| Crystal | System | Theory | Remark | Result |
|---|---|---|---|---|
| isolated Mo adatom at an Zn-alloyed close-packed step edge on Mo(110) (Zn in alternate edge sites) | - | DFT-PBEsol | the same calculation in r2SCAN+rVV10 missed its lab check on barriers; the adatom is metastable, as it's lower once it enters or rearranges the surface; the added element's arrangement is assumed | hopping barrier on the upper terrace 0.621 eV; hopping barrier along the step's foot 0.750 eV; barrier for descending the step by a hop, from its upper edge 2.325 eV; Ehrlich-Schwoebel barrier by a hop (descent saddle less terrace saddle) 2.174 eV; barrier for descending the step by exchange, from its upper edge 0.522 eV; Ehrlich-Schwoebel barrier by exchange (descent saddle less terrace saddle) 0.372 eV |
| C at the asymmetric 52.2° grain boundary (3 4̄ 0)/(2 1̄1 10) (Σ75) in fcc Ir | energetically lowest configuration sampled, 1.8 solute atoms per square nanometre | RPBE | not checked against measurements | segregation energy from its most stable site in bulk Ir (negative if bound) (mean per solute atom) -1.62 eV |